N2H4(ad) → 2 NH2(ad) on Mo(110) (PF3 precoverage: 3.6 nm⁻²), 1.12 nm² cell by harmonic transition-state theory on optB88-vdW//rev-vdW-DF2 (remark: the same calculation in rev-vdW-DF2 missed its lab check on clean surfaces' barriers; any barrier to entering the layer is left out) → log10 γ (reaction probability per gas-phase collision with the surface, no blocking by the layer, 300 °C) 0.0
conversion of adsorbed CH3CH(CH3)OH to adsorbed CH3C(CH3)OH plus adsorbed hydrogen on Ru(0001) covered beforehand by 1.3 DMPD per nm², 1.59 nm² cell, dmpd: 2,4-dimethylpentadienyl by harmonic transition-state theory on r2SCAN+rVV10//rev-vdW-DF2 (remark: the same calculation in rev-vdW-DF2 missed its lab check on clean surfaces' barriers; any barrier to entering the layer is left out; may be too fast, as any rise to the separated fragments isn't counted) → log10 γ (reaction probability per gas-phase collision with the surface, no blocking by the layer, 300 °C) -2.1